We ran PBEsol on the (010) surface plane of Co₄HfZrSi₄ (C2/m) (5.5 Å thick) and found that its density of states within about 0.2 eV of the Fermi energy is 1.015 states/eV per atom.
When the (11-20) surface of HfMoCN (P3m1) (4.5 Å film) is calculated with r2SCAN, the density of states within about 0.2 eV of the Fermi energy is 0.691 states/eV per atom.
When the (001) surface plane of Al (Fm-3m) (4.0 Å thick) is calculated with r2SCAN, the density of states within about 0.2 eV of the Fermi energy is 0.477 states/eV per atom.
We ran PBEsol on an isolated sheet of TaMoS₂Se₂ (Pm) (2 ML) and found that its density of states within about 0.2 eV of the Fermi energy is 0.584 states/eV per atom.
We ran LDA on HfSnSe₂Te₂ (Pm) and found that its density of states within about 0.2 eV of the Fermi energy is 0.241 states/eV per atom.
We ran BLYP on the (11-20) surface plane of GeSiCSn (R3m) (9.3 Å thick) and found that its density of states within about 0.2 eV of the Fermi energy is 0.254 states/eV per atom.
We ran r2SCAN on the (100) surface of IrCoGeSi (P21) (9.2 Å film) and found that its density of states within about 0.2 eV of the Fermi energy is 0.688 states/eV per atom.
We ran PBEsol on the (110) surface plane of L21 MnFe₂Si (7.7 Å thick) (remark: doubtful) and found that its density of states within about 0.2 eV of the Fermi energy is 0.941 states/eV per atom, its spin polarization around the Fermi energy is 41.41 % and its highest spin moment of any atom is 2.524 μB.